First-principles data

A neutral Pt vacancy defect (Vac$_{Pt}$) in MgPt$_{2}$Si$_{2}$ (space group No. 12) (30-atom cell, from the pure elements) was studied in PBEsol, where its E$_{f}$ equals 2.49 eV.
A neutral N-on-C antisite defect (N$_{C}$) in Hf$_{4}$Ti$_{2}$CN$_{5}$ (space group No. 156) (48-atom cell, from the pure elements) was studied in r2SCAN, where its E$_{f}$ equals -1.53 eV.
A neutral Ag interstitial in Mg5LaAg4 (space group P4/mmm) (40-atom cell, from the pure elements) was studied in PBEsol, where its E$_{f}$ equals 0.77 eV.
Within PBEsol, a neutral Sb-on-Ti antisite defect (Sb$_{Ti}$) in TiNb$_{2}$Sb (space group No. 131) (32-atom cell, from the pure elements) is found to have an E$_{f}$ of 0.90 eV.